DFT results

r2SCAN+rVV10 on rescaled r2SCAN geometries predicts that one F atom captured by the Al monovacancy in Ti₂AlC [P6₃/mmc, No. 194] (F coordinated by 3 Ti) (remark: not checked against measurements) has an interstitial F–vacancy binding energy without zero-point correction (positive = attractive) of 1.80 eV and a trapping energy of interstitial fluorine at the vacancy (positive if trapping is favourable, including r2SCAN zero-point energy) of 1.78 eV.

HSE06 ΔSCF on r2SCAN+rVV10 geometries gives a Si atom (bonded to 2 C and 2 N, and to N of the surface) of intact adsorbed SiMe2(NMe2)2 on bare (0001)-oriented β-Si₃N₄ surface (0.67 nm⁻² coverage) (remark: not checked against measurements; the surface is metastable, as it has a lower form; at best metastable, as a reacted form is lower) a Si 2p3/2 binding energy shift with respect to Si bound to 2 N and 2 C in gas-phase bis(dimethylamino)dimethylsilane of 1.91 eV.

r2SCAN+rVV10 predicts that a shorted PbZr₀.₅Ti₀.₅O₃-based FeCAP (P4mm phase, (001) orientation) with Rh(001) electrodes (16 cation planes thick, ending in (Zr,Ti)O2 below and PbO above, ordered alloy, fcc Rh strained to fit the film, single domain, polarized away from the top interface, planes counted from the interface that the polarization points away from) (remark: not checked against measurements; the electrode is strained by up to 6.0%; an interface reacted) has an average Bader charge of the cations in cation plane 13 of 1.40 e, an average Bader charge of the cations in cation plane 14 of 2.46 e, an average Bader charge of the cations in cation plane 15 of 1.39 e and an average Bader charge of the cations in cation plane 16 of 2.26 e.

r²SCAN gives an Bi atom occupying an Ta site in amorphous Ni₅₀Ta₅₀ (avg. over sites) (remark: not checked against measurements; a learned potential made the glass; some hops end in hardly any well; only 2 sites gave a value; sites were chosen for an easy hop of the host's atom) an energy barrier for hopping into an adjacent Ta vacancy of 0.21 eV.

DD-r2SCAN predicts that Mg on Si's site next to Ti on Si's site in 4H-SiC [P63mc] (on the hexagonal site of Si and the quasi-cubic site of Si, net spin 3 μB at charge +1 and 2 μB at charge 0) (remark: the spin is unsure; the pair isn't bound at some charges; such values missed their lab check) has an emission FWHM at 0 K for electron capture in charge state +1 of 0.30 eV.

rev-vdW-DF2 predicts that SiHI₂ on Si-terminated tetragonal WSi₂(112) in the presence of preadsorbed oxygen (12.9 × 10¹⁴ atoms/cm²) (1.24 nm² of surface per periodic cell) (remark: the surface itself rearranges; may include a further rebuilding of the surface) has a shortest I–Si bond length between adsorbate and surface of 2.76 Å, a shortest bond between an Si atom of the adsorbate and an Si atom of the surface of 2.38 Å, a d_max(I-Si) within the adsorbate of 2.55 Å and a length of the Si–H bond in the adsorbed state of 1.49 Å.

r2SCAN + transition-state theory with a kT/h prefactor gives a Ga dangling bond (backed by three N) near the interface of SiO2 on the polar faces of Al0.25Ga0.75N (0.6 Å into the Al0.25Ga0.75N from interface 1, the metal face, (0001), of Al0.25Ga0.75N against SiO2, total charge 0, reaction: among the atoms of Ga• + NH3, a step that breaks N-H and forms Ga-H) (remark: one path at one site in one model; a more direct path may be much lower; not checked against measurements) a log10 of the ZPE-corrected forward rate constant in s⁻¹ at 125 °C of -1.6 and a log10 of the ZPE-corrected forward rate constant in s⁻¹ at 400 °C of 4.5.

RPBE//rev-vdW-DF2 predicts that the reaction Ni(tmeda)Cl2* → Ni(CH3N(CH2)CH2CH2N(CH3)CH3)Cl2* + H* on Ni/Si-terminated NiSi(111) precovered with 2.6 N(CH3)2 per nm² (1.54 nm² cell, tmeda: tetramethylethylenediamine) (remark: an adsorbed state may be short-lived; the barrier may be too low, as DFT didn't follow the whole path; may be bound too weakly, as this method favours another spin; the reactant is unbound in this method, so this means little) has an activation energy from the adsorbed reactant of 2.05 eV.

r²SCAN gives Sb on Ga's site in zinc-blende GaP [F-43m] (net spin 0 μB at charge +2 and 1 μB at charge +1) (remark: such values missed their lab check) a reorganisation energy λ for q = +2, starting at the q = +1 equilibrium geometry of 0.25 eV, a Huang–Rhys factor in charge state +2, starting from the geometry of charge state +1 of 8.9, an effective phonon energy ħΩ in charge state +2, along the +2/+1 configuration coordinate of 27 meV, a reorganisation energy λ for q = +1, starting at the q = +2 equilibrium geometry of 0.25 eV, a Huang–Rhys factor in charge state +1, starting from the geometry of charge state +2 of 9.1 and an effective phonon energy ħΩ in charge state +1, along the +2/+1 configuration coordinate of 26 meV.

r2SCAN on HSE06 geometries gives a Zr–Y defect pair (Zr(Al)–Y(Al)) in wurtzite aluminum nitride (charge 0, spin 1/2, about Cs symmetry, nucleus: Al with 4 N at 1.84 to 1.90 Å, 5.59 Å from the atom with the most spin, mean of 2 alike) a ²⁷Al quadrupolar coupling constant of 3.30 MHz and a Voronoi atomic spin population ρ of 0.001 electrons.

RPBE ΔSCF on r2SCAN+rVV10 geometries predicts that a C atom (bonded to H, 2 C and Ru, and to Ti of the surface) of intact adsorbed RuCp2 on clean (001) face of TiSi₂ in the C54 structure (0.64 nm⁻² coverage) (remark: its lab check passed, but had no case like this; the thin slab distorts; the surface is metastable, as it has a lower form; partly dissociated, with a bond stretched by over 18%; a bond of the surface opens) has a C 1s core-level binding energy (CLBE, Fermi-level reference, aligned to one measured peak) of 284.41 eV.

r2SCAN on r2SCAN+rVV10 geometries predicts that a Si atom (bonded to H and 3 N) of intact adsorbed SiH(NMe2)3 on fluorinated (1̄11) facet of m-HfO₂ (θ_F = 18.3 nm⁻²) (0.76 nm⁻² coverage) (remark: the surface is metastable, as it has a lower form; a bond of the surface opens) has a ground-state q_Bader(Si) of 2.93 e, a Bader charge on core-ionised Si, counting the hole's positive charge of 2.63 e and a Bader electron gain ΔN of the adsorbate in response to core ionization (overestimates the transferred charge) of 0.11.